1. Mn5Si3-type Y5Si3, Pb(Si) center, 1 out of 12: PET-MAD-S 1.6 (machine-learned potential) substitution energy E_sub 0.3 eV
2. L12 VCo3, Pt(V) center, 1 out of 8: rMS-RPBEl substitution energy E_sub 2.2 eV
3. Sr2Au3AgGa4 (C222), Cu substituting for Au (5-fold site), 1 in 9: MACE-MPA-0 (machine-learned potential) substitution energy E_sub 0.8 eV
4. tetragonal Pd5 Zn4 Zr1 (P4/mmm), Al(Zn) center (site 2 of 2), 1 out of 16: PET-OMAD-S (machine-learned potential) substitution energy E_sub -0.7 eV
5. tetragonal Pt2 Ta1 (I4/mmm), Al(Pt) center, 1 out of 18: DFT-PBEsol substitution energy E_sub 0.1 eV
6. triclinic Al1 As1 Ga5 P5 (P1), Te(P) center (site 5 of 5), 1 out of 10: TPSS (remark: doubtful: it includes the strain energy of another functional's geometry) substitution energy E_sub 1.4 eV
7. tetragonal As2 Nb1 Si2 Ti1 (P4mm), Mn(Ti) center, 1 out of 4: PET-OMat-S (machine-learned potential) substitution energy E_sub 1.7 eV
8. trigonal C1 Hf1 Te1 Zr1 (P-3m1), W(Hf) center, 1 out of 8: DFT (LDA) (remark: doubtful: it includes the strain energy of another functional's geometry) substitution energy E_sub 2.6 eV
9. monoclinic Cd2 Mg1 O6 Zn3 (Pm), Hg(Cd) center (site 1 of 2), 1 out of 4: DFT-PBEsol substitution energy E_sub 1.6 eV
10. zinc blende indium(III) antimonide (F-43m), Al(In) center, 1 out of 16: rVV10 (remark: doubtful: it includes the strain energy of another functional's geometry) substitution energy E_sub -0.1 eV
11. MoAl5 (P6322), Ge substituting for Al (site 2 of 3), 1 in 30: DFT-HSE06 (remark: doubtful: it includes the strain energy of another functional's geometry) substitution energy E_sub 0.6 eV
12. triclinic Ge4 Si1 Sn1 (P1), In(Sn) center (next to 2 Ge and 2 Si), 1 out of 4: DFT (LDA) (remark: doubtful: it includes the strain energy of another functional's geometry) substitution energy E_sub 0.4 eV
13. cubic As1 Ba2 O6 Sc1 (Fm-3m), F(O) center, 1 out of 24: r2SCAN+rVV10 substitution energy E_sub -0.1 eV
14. monoclinic ordered In0.125Ga0.5Al0.375As (Pm), Fe(Ga) center (site 4 of 4), 1 out of 16: DFT-PBEsol substitution energy E_sub 2.0 eV
15. FeCu3O6 (Cmmm), F substituting for O (4-fold site), 1 in 18: vdW-DF-cx (remark: not the ground state; doubtful: it includes the strain energy of another functional's geometry) substitution energy E_sub -1.1 eV
16. tetragonal Al2 Ni3 Zn1 (P4/mmm), Cu(Al) center, 1 out of 8: r2SCAN+SOC (remark: doubtful: it includes the strain energy of another functional's geometry) substitution energy E_sub 1.3 eV
17. delafossite YCuO2 (R-3m), Mn(Cu) center, 1 out of 7: DFT-PBEsol substitution energy E_sub 0.2 eV
18. Co2AgAl (P-6m2), Pb substituting for Ag, 1 in 9: PET-OMat-S (machine-learned potential) substitution energy E_sub 0.4 eV
19. monoclinic Cu2 Sn1 Te3 (Cm), Mg(Sn) center, 1 out of 5: DFT-HSE06 (remark: doubtful: it includes the strain energy of another functional's geometry) substitution energy E_sub -0.7 eV
20. trigonal Al2 C4 W3 Zr3 (P-3m1), Hf(W) center (6-fold site), 1 out of 12: DFT-r2SCAN (remark: doubtful) substitution energy E_sub -2.4 eV
21. Cu2CdSiS4 (Pmn21), Ta substituting for Cu, 1 in 8: SOGGA11 (remark: doubtful: it includes the strain energy of another functional's geometry) substitution energy E_sub 3.0 eV
22. rhombohedral As3 Ge1 Te4 Y8 (R-3m), P(Te) center (site 1 of 2), 1 out of 8: DFT-PBEsol substitution energy E_sub -0.1 eV
23. 6R-tantalum(IV) sulfide (R3m), Sn(Ta) center (site 2 of 2), 1 out of 8: r2SCAN+rVV10 substitution energy E_sub 4.2 eV
24. CdZnSSe (P-4m2), P substituting for S, 1 in 8: PET-OMAD-S (machine-learned potential) substitution energy E_sub 1.9 eV